1. tetragonal Be2SSe (I-42d): LDA B0 93 GPa
2. Ti2Se3 (R-3c), +0.5% biaxial strain in the (0001) plane: PBEsol+DMFT largest local d moment surviving at long times in the paramagnet 0.295 μB, maximum short-time (τ = 0) d-shell moment 1.555 μB, effective mass enhancement 1.313